1. LiIrS2 [R-3m]: BEEF-vdW enthalpy of formation -0.71 eV atom⁻¹
2. orthorhombic Al₃CuZn₂Sm₆ [Cmmm, #65]: PET-OMat-S (machine-learned potential) enthalpy of formation -0.33 eV atom⁻¹